At the HSE06-D3(BJ)//r2SCAN+rVV10 with a CCSD(T) cluster correction level, the etch step (*Si)3Si• + ClF3(g) → (*Si)3SiF + ClF2(g) (the dangling bond taking F from ClF3) on H-terminated Si(111) (one H per surface Si atom) (1.15 nm² cell) (remark: not checked against measurements; includes a rearrangement after desorption; other bonds change too) shows a desorption energy of the gaseous product of -0.39 eV.

At the HSE06-D3(BJ)//r2SCAN+rVV10 with a ωB97M-V cluster correction level, the etch step (*O)3SiCl + HF(g) + H2O(g) → (*O)2SiClF + *OH + H2O(g) (HF breaking the Si-O back bond, with H2O as the proton's relay) on hydroxylated α-cristobalite SiO2(101) (4.9 OH/nm², single silanols) (1.63 nm² cell) (remark: not checked against measurements; a better way to the gas may need less) shows a desorption energy of the gaseous product of 0.45 eV.

According to RPBE//r2SCAN+rVV10, the reaction Ge2H6(g) + Cl* → GeH3* + GeH3Cl(g) (exchange with a surface group; the two bonds swap partners) at a surface Ge atom next to Ge on Cl-covered Si(001)-2×1 (2.36 nm² cell) (remark: not checked against measurements; includes a rearrangement after desorption) has a desorption energy of the gaseous product of -1.19 eV.

At the RPBE//r2SCAN+rVV10 level, the etch step *RuO3 + *F → RuO3F(g) (the Ru is an adatom, and takes F from the terrace) on F-covered Ru(0001) (1.0 F atoms per nm² on the terrace) (1.01 nm² cell) (remark: not checked against measurements; a structure isn't fully relaxed; other bonds change too; the open-shell product is less sure) shows a desorption energy of the gaseous product (from its lowest adsorbed form found) of 3.26 eV.